{"formula": "N occupying the oxygen site in underdense a-InGaZnO4 (ρ = 5.53 g cm⁻³)", "case": "charge +1, as N bonded to an O, with O bonded to Zn at 2.04 Å, Ga at 2.11 Å, In at 2.42 Å, and N bonded to Ga at 1.93 Å, Zn at 1.99 Å, In at 2.56 Å", "xc": "r2SCAN", "remark": "a learned potential made the glass; the holes would rather be in the valence band", "d(O–N) [Å]": 1.560, "maximum harmonic wavenumber ν̃_max of the defect atoms, host held fixed [cm⁻¹]": 700, "Bader charge q_Bader of that O [e]": -0.91, "Bader charge q_Bader of that N [e]": -0.91}